## the reactant complex of the gas-phase reaction MoH2Cp2 + B(OH)(OSiH3)2 → MoH(OB(OSiH3)2)Cp2 + H2, singlet; second reactant: a molecular model of boron's hydroxyl; surface modeled: silica
PBE0-D3(BJ)//ωB97X-D3(BJ) results
remark: not checked against measurements
ΔH(298 K) relative to separated reactants: -37.4 kJ mol⁻¹

## hafnium zirconium oxide HfZrO4 (Pc), complex formed by a substitutional F impurity at the O site and the H interstitial (F_O–H_i), polar orthorhombic phase, Hf and Zr in alternate (001) planes, charge -2, on the O site with 2 Zr at 2.04 to 2.16 Å and 1 Hf at 2.13 Å, atom: F with 1 Hf at 2.18 Å, 2 Zr at 2.24 to 2.33 Å and 5 O at 2.52 to 2.72 Å, part of the defect
PBEsol ΔSCF on r2SCAN geometries results
remark: such values missed their lab check, which had only other elements
F 1s core-level binding energy shift relative to substitutional F on the O site in charge state +1: -0.76 eV

## Si(100)-(2×1), with one H on each dimer atom, Cl atom (in Cl2Si; bonded to Si; one of 2 alike) of reacted SiCl2 (inserted into a surface Si-Si bond), coverage 0.85 per nm²
r2SCAN+rVV10 results
remark: other products may be lower
d(Cl–Si): 2.09 Å
height above the topmost non-hydrogen atom of the adsorbate-free surface: 2.4 Å

## indium gallium zinc oxide InGaZnO4 (P2/m), H interstitial migration, with its cations ordered, path: the lowest for long-range travel along one line, charge +1
DFT (r2SCAN) results
remark: a rival form or path lies close; not checked against measurements
migration volume ΔV_m = ∂E_m/∂P: -0.5 Å3
dE_m/dε for in-plane biaxial strain, (001) plane (ε > 0 in tension): 42 meV/%
strain coefficient of the migration energy under uniaxial tension along [100]: 22 meV/%

## hydroxylated bixbyite Y2O3(111), with 3.1 bridging OH per nm², C atom (in C2H5S; bonded to 3 H and C) of the adsorbed product of the step OH* + EtSH → SEt* + H2O, coverage 0.52 per nm²
HSE06 ΔSCF on r2SCAN+rVV10 geometries results
remark: not checked against measurements; the product may have lower forms
C 1s core-level shift (CLS) with respect to carbon bonded to 3 H and one C in the free ethanethiol molecule: -1.49 eV

## single water molecule incorporated molecularly or as two hydroxyl groups in amorphous indium gallium zinc oxide (In:Ga:Zn = 2:1:1), at a site beside a void where it rests at charge 0 as two hydroxyls, with O bonded to In at 2.15 Å, In at 2.18 Å, In at 2.45 Å, and O bonded to Zn at 1.95 Å, In at 2.11 Å
HSE06 (relaxed in HSE06) results
remark: a learned potential made the glass; not checked against measurements, and a related check on crystals missed; one site in one model
energy difference ΔE (two hydroxyls minus intact molecule): -0.33 eV

## hydroxylated monoclinic ZrO2(-111) with 4.5 bridging OH nm⁻², reaction O-H* + Hf(NEtMe)4 → O-Hf(NEtMe)3* + HNEtMe (Hf(NEtMe)4 = tetrakis(ethylmethylamido)hafnium), 1.33 nm² periodic slab, gas held at 10 Pa
transition-state theory on optB88-vdW//r2SCAN+rVV10 results
remark: r2SCAN+rVV10 missed its lab check on sticking probabilities; includes a rearrangement of the surface; with estimated vibrations
log10 of net reaction events per site per second at 150 °C, disregarding competing reactions: 4.1
log10 of net reaction events per site per second at 250 °C, disregarding competing reactions: 4.1
log10 of net reaction events per site per second at 350 °C, disregarding competing reactions: 4.0
log10 of net reaction events per site per second at 450 °C, disregarding competing reactions: 4.0

## SiMe3Cl adsorbed on α-cristobalite SiO2(101) with 4.9 Si-CH3 per nm², undissociated, 0.61 molecules/nm²
HSE06-D3//r2SCAN+rVV10 results
remark: not checked against measurements
energy of adsorption, negative when adsorption is favorable: -0.40 eV

## La-Hf-Bi compound La3HfBi5 (P63/mcm), crystal structure from r2SCAN
r2SCAN + SOC + Boltzmann transport with a constant mean free path results
remark: the same calculation in r2SCAN missed its lab check; without dispersion, so weakly bound layers or chains may lie too far apart; so anisotropic that a polycrystal's value can lie far from the mean
ordinary R_H at 295 K (H ∥ a, low-field limit, negative if electron-like): 5.57 ×10⁻¹⁰ m³/C
normal Hall coefficient at 295 K in a weak magnetic field parallel to c (negative for n-type conduction): 26.1 ×10⁻¹⁰ m³/C
direction-averaged initial slope dρ_H/dB of the ordinary Hall resistivity at 295 K (negative if electron-like): 12.4 ×10⁻¹⁰ m³/C

## gaseous iPr-fmd, name: the neutral radical of the N,N'-diisopropylformamidinato ligand
ωB97M-V//ωB97X-D3(BJ) results
electron affinity (adiabatic): 1.97 eV

## hydroxylated alpha-phase Al2O3 (0001) with 15.3 × 10¹⁴ bridging OH groups per cm², Cl atom (in Cl3MoO; bonded to Mo; accepting an H bond from O; one of 3 alike) of the adsorbed product of the step O-H* + MoOCl4 → O-MoOCl3* + HCl, surface concentration Γ = 0.73 nm⁻²
HSE06 ΔSCF on r2SCAN+rVV10 geometries results
remark: not checked against measurements; the product may have lower forms
Cl 2p3/2 BE shift (reference: Cl attached to Mo in MoOCl4 vapor): -3.74 eV

## gas-phase dissociation SiMe2I2⁺ (rearranged) → SiMeI2⁺ + CH3
ωB97M-V//ωB97X-D3(BJ) results
remark: not checked against measurements
ΔE of dissociation at 0 K: 1.94 eV

## amorphous In-Ga-Zn oxide (In:Ga:Zn = 1:3:6), In atom (bonded to 6 O at 2.08 to 2.28 Å), defect-free, quenched sample 2
r2SCAN with semicore states results
remark: such values missed their lab check, which had only other elements; a learned potential made the glass
quadrupole coupling constant C_Q of ¹¹⁵In: 128 MHz

## gaseous GeMe3(iPr)⁺, doublet, cation of: isopropyltrimethylgermane
ωB97X-D3(BJ) results
zero-point energy correction: 5.511 eV

## amorphous AlOF, reaction Al* + 3 F* + NH3(g) → Al vacancy + AlF3(NH3)(g) at a top Al atom (originally bonded to 4 F and 2 O), on a reconstructed surface, cell area 1.39 nm²
ωB97M-V//r2SCAN+rVV10 results
remark: not checked against measurements; one site of one small amorphous model
overall reaction energy per removed atom: 3.60 eV

## initially pristine wurtzite ZnO(10-10) with HF adsorbed at 4.5 nm⁻², removal of one surface atom as ZnF2(g), A = 1.34 nm² per surface cell
r2SCAN+rVV10 results
remark: not checked against measurements; a rebuilt layer, which a real surface needn't reach; an upper bound
E_rem, lowest value among the sites found, any ligands sourced from the surface: 4.76 eV